orthorhombic cesium lead chloride (Pnma), neutral Cl vacancy (site 1 of 2), 40-atom cell by DFT-r2SCAN → greatest distance moved by any host atom 0.362 angstrom
Y8P3S4 (C2/m), neutral interstitial H, 30-atom cell by DFT-r2SCAN → greatest distance moved by any host atom 0.013 angstrom
fcc nickel, neutral interstitial B, 27-atom cell by DFT-r2SCAN → greatest distance moved by any host atom 0.127 angstrom
ordered Si1.5Ge0.5C (P-4m2), neutral interstitial C, 48-atom cell by DFT-r2SCAN → greatest distance moved by any host atom 0.593 angstrom
ZrCuGaS3 (Cmcm), neutral Cu-on-S antisite (3-fold site), 36-atom cell by DFT-r2SCAN → greatest distance moved by any host atom 0.736 angstrom
LaGaSe2 (Pm), neutral Se vacancy (next to 2 Ga), 24-atom cell by DFT-PBEsol → greatest distance moved by any host atom 0.348 angstrom
YScGe2O7 (C2), neutral O vacancy (site 3 of 4), 33-atom cell by DFT-HSE06 → greatest distance moved by any host atom 0.482 angstrom
Cs2U2O7 (C2/m), neutral O interstitial, 33-atom cell by DFT-PBEsol → greatest distance moved by any host atom 0.561 angstrom
NbWMo14 (P4/mmm), neutral interstitial H, 32-atom cell by DFT-r2SCAN → greatest distance moved by any host atom 0.076 angstrom
LaRuSn (C2/m), neutral interstitial Ru, 36-atom cell by DFT-r2SCAN → greatest distance moved by any host atom 0.376 angstrom
ordered Ba0.5Sr0.5Zn (P4/mmm), neutral interstitial Ba, 32-atom cell by DFT-r2SCAN → greatest distance moved by any host atom 3.790 angstrom
Na2RhF6 (P-31m), neutral interstitial F, 27-atom cell by DFT-r2SCAN → greatest distance moved by any host atom 1.471 angstrom